Calculations on Cd3SSe2 [Cc, #9] with DFT-HSE06 yield a calculated largest spacing between adjacent energy levels near the Fermi level of 1.646 eV and a calculated E_LUMO − E_HOMO of 1.646 eV.
Calculations on magnesium-site tin (Sn_Mg) in magnesium carbodiimide [R-3m, #166] (1 in every 8 substituted) with DFT-HSE06 yield a calculated largest spacing between adjacent energy levels near the Fermi level of 3.025 eV and a calculated E_LUMO − E_HOMO of 3.025 eV.
With B3LYP, we obtain for Cd2Zn2S3Te [R3m] a calculated largest spacing between adjacent energy levels near the Fermi level of 0.834 eV and a calculated E_LUMO − E_HOMO of 0.834 eV.
With HSE06@PBE, we obtain for chlorine-site sulfur (S_Cl) in CsO3Cl [R3m, #160] (1 in every 7 substituted) a calculated largest spacing between adjacent energy levels near the Fermi level of 3.350 eV, a calculated E_LUMO − E_HOMO of 2.803 eV, a total spin magnetic moment of the cell of 1 Bohr magnetons and a max. atomic spin moment m_s of 0.234 Bohr magnetons.